Calculated properties

Q: What does PBEsol give for TlKF<sub>2</sub> in #166?
A: The hole mass (harmonic mean over directions) is 3.062 m_e, the shear modulus (Hill average) is 14.49 GPa, the Young's modulus (Hill average) is 38.34 GPa, the elastic constant C11 is 52.50 GPa and the elastic constant C12 is 22.75 GPa.

Task: estimate the PBEsol result for Al<sub>2</sub>CO in #122.
Answer: hole mass (harmonic mean over directions) 1.280 m_e, shear modulus (Hill average) 78.23 GPa, Young's modulus (Hill average) 201.7 GPa, energy relative to the P-4m2 structure -0.05 meV/atom and Poisson's ratio (Hill average) 0.289

Task: estimate the PBEsol result for Sc<sub>2</sub>In<sub>2</sub>BN<sub>5</sub> in #160.
Answer: hole mass (harmonic mean over directions) 0.780 m_e

Task: estimate the LDA result for NaLiO<sub>2</sub> in #187.
Answer: hole mass (harmonic mean over directions) 2.237 m_e, elastic constant C11 22.51 GPa, elastic constant C12 198.2 GPa, elastic constant C13 -5.22 GPa and elastic constant C33 187.9 GPa

Task: estimate the HSEsol result for Ba<sub>2</sub>PbSiSe<sub>6</sub> in #5.
Answer: hole mass (harmonic mean over directions) 0.864 m_e

Task: estimate the PBEsol result for CsPS<sub>2</sub> in #166.
Answer: hole mass (harmonic mean over directions) 0.423 m_e, shear modulus (Hill average) 35.08 GPa, Young's modulus (Hill average) 85.35 GPa, elastic constant C11 98.89 GPa and elastic constant C12 14.40 GPa

Q: What does MS0 give for Mg<sub>2</sub>Pb<sub>2</sub>Se<sub>3</sub>Te in #8?
A: The hole mass (harmonic mean over directions) is 0.335 m_e.

Q: What does LDA give for Ga<sub>2</sub>SSe<sub>2</sub> in #44 (remark: doubtful)?
A: The hole mass (harmonic mean over directions) is 0.946 m_e.

Q: What does LDA give for Mg<sub>4</sub>ZnSe<sub>5</sub> in #87 (remark: doubtful)?
A: The hole mass (harmonic mean over directions) is 0.569 m_e.

Task: estimate the r2SCAN result for Li<sub>2</sub>ThGeSe<sub>2</sub>S<sub>2</sub> in #10.
Answer: hole mass (harmonic mean over directions) 0.351 m_e and highest zone-centre vibration of the computed cell 303.3 cm⁻¹

Task: estimate the r2SCAN+rVV10 result for Pb2LaNbO6 in I4/m.
Answer: hole mass (harmonic mean over directions) 0.656 m_e

Task: estimate the BEEF-vdW result for Cs2Rb2BeAs2 in R-3m.
Answer: hole mass (harmonic mean over directions) 1.565 m_e, shear modulus (Hill average) 5.05 GPa, Young's modulus (Hill average) 13.32 GPa, elastic constant C11 20.94 GPa, elastic constant C12 8.87 GPa and elastic constant C13 6.28 GPa

Task: estimate the PBEsol result for In4HfO8 in C2/m (remark: doubtful).
Answer: hole mass (harmonic mean over directions) 4.074 m_e

Task: estimate the TASK result for BaSrAlTaO<sub>6</sub> in #216 (remark: doubtful).
Answer: hole mass (harmonic mean over directions) 1.203 m_e

Q: What does LDA give for MgHgZn2Te4 in R3m?
A: The hole mass (harmonic mean over directions) is 0.174 m_e.

Q: What does r2SCAN+rVV10 give for CaSn<sub>2</sub>Br<sub>6</sub> in #166?
A: The hole mass (harmonic mean over directions) is 1.947 m_e.